Calculated properties

Crystal, Symmetry, Theory, Shear modulus [GPa], Young's modulus [GPa], Poisson ratio, Density [g/cm³], Hydrostatic bulk modulus [GPa], Universal anisotropy index
InIr₂Mg₈, C2/m, r2SCAN, 19.0, 50.2, 0.32, 5.00, 46.6, 3.3
Bi₆O₅F₈, P1, r2SCAN, 36.3, 91.1, 0.25, 8.71, 59.6, 0.25
Ti₂Ge, P-62m, r2SCAN, 80.9, 204, 0.26, 5.74, 140, 0.22
MoTiSr₃O₇, Imm2, r2SCAN+U, 84.8, 215, 0.26, 5.38, 151, 0.16